formula; symmetry; case; functional; remark; result
Sn-substituted Pca2₁ HfO₂, 6.25% of cation sites; -; (111) epitaxial film, biaxial strain of -2%, alloy modelled by one Hf₃₀Sn₂O₆₄ SQS, spatially uniform switching where the spacer layers turn polar and the polar layers turn into spacers; r²SCAN+rVV10; "not checked against measurements; another path to the same state is lower"; switching barrier 69.4 meV per formula unit
Ni(CH₂CHCH₂)₂(ads) → Ni(CH₂CHCH₂)(ads) + CH₂CHCH₂(ads) on NiSi(111) (Ni/Si termination, Ni precoverage 7.8 nm⁻²); -; slab area 1.16 × 10⁻¹⁴ cm² per cell; rev-vdW-DF2; "this method missed its lab check on clean surfaces' barriers; an adsorbed state may be short-lived; the barrier may be far too high, as the path may not begin at the reactant's lowest pose"; activation barrier from the adsorbed reactant 0.43 eV
α-Al₂O₃ (0001) (hydroxylated, bridging OH: 15.3 nm⁻²); -; "C atom (bonded to 3 H and C; one of 3 alike) of intact adsorbed Ta(NtBu)(NMe2)3, adsorption density 0.73 nm⁻²"; r²SCAN on r²SCAN+rVV10 geometries; -; "Bader charge of C (ground state) 0.04 e; Bader charge of C (with the core hole, counting its charge) -1.07 e; adsorbate's gain of Bader electrons with the core hole (which overstates the charge transfer) 0.09; range of the initial-state C 1s shifts over the like atoms (highest less lowest) 0.15 eV"
reaction SiBrI₂* → SiI₂* + Br* on Si-terminated ZrSi₂(021) (axes c < a < b); -; -; rev-vdW-DF2; -; "Br-Si distance in the transition state (breaking bond) 2.88 Å; magnitude of the transition state's imaginary frequency (rigid slab) 56 cm-1; net Bader charge on the adsorbate in the transition state -0.65 e; zero-point correction to the forward barrier -0.02 eV"
bromellite (BeO); -; complex formed by F at the O position and F at the O position (FO–FO), most favourable atomic arrangement for each defect charge; DD-r²SCAN; not checked against measurements; "transition level above valence band (0/-2) 9.63 eV; pressure coefficient of the transition level's height above the valence band (0/-2) 29 meV/GPa; pressure coefficient of the transition level's depth below the conduction band (0/-2) 22 meV/GPa"
a Si dangling bond (backed by three C) near the interface of Al2O3 on 4H-SiC(0001); -; 0.9 Å into the 4H-SiC from interface 1, the Si face, (0001), of 4H-SiC against Al2O3, total charge +1, reaction: Si-H → bare Si + H in a nearby bond; HISS; "one path at one site in one model; the end is hardly a minimum; the same calculation in HSE06 missed its lab check"; reverse barrier 0.00 eV
α-quartz O₂Si; P3₂21, no. 154; complex formed by Al at the Si position and S at the O position (AlSi–SO), most favourable atomic arrangement for each defect charge; DD-r²SCAN; not checked against measurements; "relaxation volume (charge -1, Fermi level at the valence band top) 31.3 Å³; relaxation volume (charge -1, Fermi level at the conduction band bottom) 10.6 Å³; slope of the formation energy with tensile biaxial strain in the (001) plane (charge -1, Fermi level at the valence band top) -139 meV/%; slope of the formation energy with tensile strain under uniaxial stress along [100] (charge -1, Fermi level at the valence band top, minimum over orientations) -91 meV/%; slope of the formation energy with tensile strain under uniaxial stress along [100] (charge -1, Fermi level at the valence band top, maximum over orientations) -28 meV/%"
tin substituting for nickel at the Σ9 (221)[1-10] symmetric tilt grain boundary in CsCl-type NiAl; -; solute swapped for a Ni atom 2.7 Å from the plane of the boundary, one per 0.74 nm² of boundary area; r2SCAN meta-GGA; not checked against measurements; segregation energy from a substitutional site in bulk NiAl (negative if bound) -1.18 eV
GeSe in non-crystalline form; -; reaction Ge-Ge + H2O → Ge-OH + H-Ge of one molecule with one Ge-Ge bond, one typical site, d(Ge–Ge) = 2.47 Å, attacked Ge bound to 2 Se + 2 Ge, leaving Ge to 2 Se + 2 Ge, ∠(attacked–leaving–neighbor) = 91°, 102°, 151°; r²SCAN+rVV10; a learned potential made the glass; "calculated gap of the cell at Γ (before the molecule comes) 0.94 eV; calculated gap of the cell at Γ (with the molecule beside it, before it reacts) 0.91 eV; calculated gap of the cell at Γ (at the transition state) 0.86 eV; calculated gap of the cell at Γ (in the product) 0.91 eV"
the reaction MoCp2Cl2* → MoCp2Cl* + Cl* on Mo(110) precovered with 5.7 CH3 per nm²; -; 1.75 nm² cell; RPBE//rev-vdW-DF2; "an adsorbed state may be short-lived; the reactant is unbound in this method, so this means little"; activation barrier from the adsorbed reactant 0.44 eV
bare (110) surface of rutile GeO₂; -; recoil ejection of Ge from the surface, kick along the outward normal to the Ge atom, which has 6 Ge-O bonds to the surface and lies 1.09 Å below the highest atom, 1.07 nm² cell at 0 K, one trajectory after a recoil of 9.053 eV, the departing fragment being the kicked atoms with any ligands that hung on them, less any that have broken away; r²SCAN molecular dynamics; may be off, as the trajectory didn't conserve energy well; force pulling the departing fragment back (at 195.11 fs) -1.04 eV/Å
gaseous OsF4; -; name: osmium tetrafluoride; binary-encounter-Bethe (BEB) theory on G0W0 levels//ωB97X-D3(BJ); "not checked against measurements; a ground state's spin is unsure"; "total electron-impact ionization cross section at 12 eV 0.00735 Å²; total electron-impact ionization cross section at 15 eV 0.203 Å²; total electron-impact ionization cross section at 20 eV 1.67 Å²; total electron-impact ionization cross section at 30 eV 4.62 Å²; total electron-impact ionization cross section at 50 eV 7.66 Å²; total electron-impact ionization cross section at 70 eV 8.92 Å²"